formula, space group, method, peak n-type ZT at 900 K with the lattice thermal conductivity scaled from 300 K
ordered ZnTe0.5Se0.5, No. 160, "derived from AMSET without the carriers' screening of phonons (r2SCAN's bands fitted to HSE06's, with spin-orbit coupling), and from the phonons' Boltzmann equation (r2SCAN)", 0.156
BaMg2O3, No. 71, "derived from AMSET without the carriers' screening of phonons (r2SCAN's bands fitted to HSE06's, with spin-orbit coupling), and from the phonons' Boltzmann equation (r2SCAN)", 0.0706
Sr2GeO4, P21/c, "derived from AMSET without the carriers' screening of phonons (r2SCAN's bands fitted to HSE06's, with spin-orbit coupling), and from the phonons' Boltzmann equation (r2SCAN)", 0.149
calcite-type InBO3, -, "derived from AMSET without the carriers' screening of phonons (r2SCAN's bands fitted to HSE06's, with spin-orbit coupling), and from the phonons' Boltzmann equation (r2SCAN)", 0.0368
MgNb2O6, No. 60, "derived from AMSET without the carriers' screening of phonons (r2SCAN's bands fitted to HSE06's, with spin-orbit coupling), and from the phonons' Boltzmann equation (r2SCAN)", 0.0329
Sr3Al2O6, No. 139, "derived from AMSET without the carriers' screening of phonons (r2SCAN's bands fitted to HSE06's, with spin-orbit coupling), and from the phonons' Boltzmann equation (r2SCAN)", 0.0667
CdAlSbS, R3m, "derived from AMSET without the carriers' screening of phonons (r2SCAN's bands fitted to HSE06's, with spin-orbit coupling), and from the phonons' Boltzmann equation (r2SCAN+rVV10)", 0.219
ordered Sn0.5Ge0.5O2, No. 65, "derived from AMSET without the carriers' screening of phonons (r2SCAN's bands fitted to HSE06's, with spin-orbit coupling), and from the phonons' Boltzmann equation (r2SCAN)", 0.0226
ordered Mg0.5Cd0.5O, No. 166, "derived from AMSET without the carriers' screening of phonons (r2SCAN's bands fitted to HSE06's, with spin-orbit coupling), and from the phonons' Boltzmann equation (r2SCAN)", 0.075
ordered Ge0.125Si0.875O2, No. 71, "derived from AMSET without the carriers' screening of phonons (r2SCAN's bands fitted to HSE06's, with spin-orbit coupling), and from the phonons' Boltzmann equation (r2SCAN)", 0.0108
Zn2SiO4-III, -, "derived from AMSET without the carriers' screening of phonons (r2SCAN's bands fitted to HSE06's, with spin-orbit coupling), and from the phonons' Boltzmann equation (r2SCAN)", 0.056
chalcopyrite BeSnP2, -, "derived from AMSET without the carriers' screening of phonons (r2SCAN's bands fitted to HSE06's, with spin-orbit coupling), and from the phonons' Boltzmann equation (r2SCAN+rVV10)", 0.299
RbZn4P3, No. 123, "derived from AMSET without the carriers' screening of phonons (r2SCAN's bands fitted to HSE06's, with spin-orbit coupling), and from the phonons' Boltzmann equation (r2SCAN+rVV10)", 0.525
CaSc2O4, No. 62, "derived from AMSET without the carriers' screening of phonons (r2SCAN's bands fitted to HSE06's, with spin-orbit coupling), and from the phonons' Boltzmann equation (r2SCAN)", 0.076
chalcopyrite ZnGeP2, No. 122, "derived from AMSET without the carriers' screening of phonons (r2SCAN's bands fitted to HSE06's, with spin-orbit coupling), and from the phonons' Boltzmann equation (r2SCAN+rVV10)", 0.429
NaAgGa2O4, No. 82, "derived from AMSET without the carriers' screening of phonons (r2SCAN's bands fitted to HSE06's, with spin-orbit coupling), and from the phonons' Boltzmann equation (r2SCAN)", 0.1919